Simulation summary

When Eu3GaO in Pm-3m (+3% uniaxial strain along [111]) is calculated with SevenNet-0 (machine-learned potential), the volume is 24.7 Å³/atom.
When Ta3V2C5 in C2/m is calculated with r2SCAN meta-GGA, the volume is 10.4 Å³/atom.